First-principles data

compound & system & theory & remark & migration barrier of the S interstitial or interstitialcy (along [-101]) [eV] & migration barrier of the S interstitial or interstitialcy (along [1-21]) [eV] \\
\hline
S diffusion along the coincidence interface of Ir(111) with N-terminated wurtzite AlN(000-1) & matched at 4:3 surface cells, rotated by 30°, AlN strained by 1% and 1% & PBEsol & the same calculation in r2SCAN missed its lab check; an idealized interface & 1.78 & 1.78 \\